Simulation summary

Task: estimate the r2SCAN with a full core hole result for an O atom (neighbours Ga at 1.88 Å (which has 5 O), Ga at 1.91 Å (5 O), Ga at 1.95 Å (5 O)) in amorphous InGaO_x (In/Ga = 1/5) (melt-quench model no. 2, without defects, 1 eV smearing, energy calibration from the experimental ZnO peak position) (remark: not checked against measurements; a learned potential made the glass).
Answer: oxygen K-edge photoabsorption cross section at peak 1 of 4 1.62 Mb, oxygen K-edge photoabsorption cross section at peak 2 of 4 0.64 Mb, O K-edge XANES peak cross-section (peak 3 of 4) 0.81 Mb and cross section at the 4th of 4 maxima in the O K-edge XANES 0.51 Mb

Q: What does DD-r2SCAN give for the H-N pair (Hᵢ–Nᵢ) in wurtzite gallium nitride (net magnetization 0 μB (q = +2), 1 μB (q = +1)) (remark: the pair isn't bound at some charges)?
A: The generalised configuration coordinate offset ΔQ between the +2 and +1 charge states is 2.51 amu^½ Å and the maximum atomic displacement between charge states +2 and +1 is 0.22 angstrom.

Q: What does HSE06 ΔSCF on r2SCAN+rVV10 geometries give for a surface O atom (bonded to H and Ta, and to Hf of the adsorbate; 0.9 Å below the adsorbate-free surface's top heavy atom) beside the adsorbed product of the step O-H* + O-Hf(NEtMe)3* → (O)2Hf(NEtMe)2* + HNEtMe (earlier: Hf(NEtMe)4 binds at O-H and loses NEtMe as HNEtMe) on amorphous Ta2O5 with 4.7 OH per nm² (coverage 0.79 per nm²) (remark: its lab check passed, but had no case like this; one small patch, and a learned potential made the glass; the surface is metastable, as it has a lower form; the product may have lower forms)?
A: The O 1s binding energy (referenced to the vacuum level of the adsorbate-free surface, calibrated to one measured line) is 536.73 eV and the XPS chemical shift of O 1s from the substrate component is 1.42 eV.

Q: What does HISS give for the As-Cl pair (As_Si–Cl_C) in 4H-silicon carbide in P6₃mc (on the hexagonal C and hexagonal Si sites, net moment 1 μB at charge +1 and 0 μB at charge 0) (remark: depends on the cell's size; such barriers missed their lab check, and real ones can be far lower)?
A: The classical thermal barrier for electron capture from the 1D configuration-coordinate model, starting charge state +1 is 0.12 eV and the ΔEb for e⁻ capture (Marcus), initial charge state +1 is 0.02 eV.

Task: estimate the r2SCAN ΔSCF on HSE06 geometries result for an O atom (bonded to 3 Zn at 1.94 to 2.08 Å and 1 In at 2.21 Å; 4.9 Å from the defect's centre; 3.3 Å into the amorphous InGaZn4O7 from the interface) at an O vacancy with added N (charge +2; spin moment 1 μB; 0.6 Å into the amorphous HfO2 from the interface) in a stack of HfO₂ on InGaZn₄O₇ (both amorphous) (remark: atoms' shifts narrowly missed their lab check; one small model of the interface; the mean of any spin-split line; includes a wider rearrangement of the stack).
Answer: oxygen 1s binding energy minus its average over the interior of the amorphous InGaZn₄O₇ lacking the defect 0.32 eV

Task: estimate the HSE06 ΔSCF on r2SCAN+rVV10 geometries result for a C atom (in C4H10AlO; bonded to 3 H and Al) of reacted AlMe2(OiPr) (split into C4H10AlO (on Hf and O) and CH3 (on Hf)) on bare, unpassivated (001) surface of the monoclinic polymorph of HfO₂ (at a coverage of 0.95/nm²) (remark: not checked against measurements; the surface is metastable, as it has a lower form; other products may be lower).
Answer: C 1s binding energy shift relative to C bonded to 3 H and Al in gas-phase AlMe2(OiPr) -0.57 eV

Q: What does DFT-r2SCAN give for a Zn atom (bonded to 4 O; to 5 O without the defect; 2.33 Å from the defect) at an O vacancy holding one H (charge +1; as H on metal; the missing O was bonded to 1 Ga and 3 Zn; nearest metals Ga at 1.7 Å, Zn at 2.2 Å, Zn at 2.3 Å, Zn at 2.6 Å and Zn at 3.4 Å) in amorphous GaZnO_x (Ga/Zn = 1/2) (remark: such values missed their lab check; a learned potential made the glass)?
A: The ⁶⁷Zn C_Q is -25.9 MHz and the EFG asymmetry parameter η is 0.79.

Q: What does optB88-vdW//rev-vdW-DF2 give for the reaction Rh(acac)(cod)* → Rh(CH3C(O)CHC(CH2)O)(cod)* + H* on Rh(211) precovered with 5.6 CH3 per nm² (1.78 nm² cell, acac: acetylacetonate, cod: 1,5-cyclooctadiene) (remark: the same calculation in rev-vdW-DF2 missed its lab check on clean surfaces' barriers)?
A: The reaction barrier measured from the adsorbed reactant is 0.96 eV and the apparent activation energy relative to the gas-phase reactant is -0.15 eV.

Q: What does BEEF-vdW + harmonic transition-state theory on rescaled rev-vdW-DF2 geometries and vibrations give for inward diffusion of B at the Al/Rh-terminated RhAl(110) surface (1.3 B atoms/nm², from its most stable site up to 2.15 Å deep to that 2.15 to 4.3 Å deep) (remark: not checked against measurements)?
A: The log₁₀ k (T = 200 °C, k in s⁻¹) is -10.4, the log₁₀ k (T = 300 °C, k in s⁻¹) is -6.3 and the log₁₀ k (T = 400 °C, k in s⁻¹) is -3.4.

Q: What does r2SCAN+rVV10 give for the etch step SOCl2(g) → Cl (on 2 La) + SOCl (on 1 La and 1 O), with the surface's La-O formed (SOCl2 breaking its S-Cl bond) on clean hexagonal La₂O₃(0001) (simulation box with 1.20 nm² in-plane area) (remark: not checked against measurements; a barrierless path may exist; the path starts from an adduct; the saddle covers only a later part of the step)?
A: The forward barrier from the adsorbed state is 0.04 eV and the saddle-point energy relative to the separated-reactant asymptote is -0.93 eV.

Task: estimate the r2SCAN+rVV10 result for the reaction O-GaCl2* + H → O-GaCl* + HCl (ligand's removal by a hydrogen atom; following O-H* + GaCl3 → O-GaCl2* + HCl; the grafted Ga is bonded to one O and one OH of the surface) on α-cristobalite SiO2(101) with 4.9 single silanols per nm² (1.63 nm² cell).
Answer: qB(reacting Ga, TS) 1.64 e, qB(reacting Cl, TS) -0.48 e and qB(reacting H, TS) 0.09 e

Q: What does r2SCAN ΔSCF on r2SCAN+rVV10 geometries give for a Cl atom (bonded to 3 Ag of the surface) of the adsorbed product of the step MoO2Cl2 → MoO2Cl* + Cl* on bare Ag(111) (coverage 0.87 per nm²) (remark: not checked against measurements; the product may have lower forms)?
A: The ΔBE(Cl 2p3/2) vs. Cl bonded to Mo in MoO₂Cl₂(g) (adsorbate-free surface work function Φ added) is -4.47 eV, the Cl 2p3/2 BE shift, initial-state part (adsorbate-free surface WF added, reference: Cl bonded to Mo in gas-phase MoO₂Cl₂) is -1.64 eV and the electronic relaxation part of the work-function-corrected chlorine 2p3/2 XPS shift vs. Cl attached to Mo in MoO₂Cl₂ vapour (Φ of the adsorbate-free surface added) is -2.83 eV.